[DFT (r2SCAN)] amorphous InGaZnO4 of low density (4.75 g/cm³), In atom (neighbours O at 2.10, 2.10, 2.11, 2.19 and 2.20 Å; nearest metal In at 3.15 Å; 2.34 Å from the defect) at an O vacancy (charge +1; the missing O was bonded to 1 In, 2 Ga and 1 Zn; nearest metals Ga at 1.9 Å, Ga at 2.1 Å, In at 2.3 Å, Zn at 2.5 Å and Ga at 2.9 Å) (remark: a learned potential made the glass; this form is never the stable one in HSE06): net s spin on the atom (in its PAW sphere) = 0.006 electrons, net p spin on the atom (in its PAW sphere) = 0.002 electrons, net d spin on the atom (in its PAW sphere) = 0.002 electrons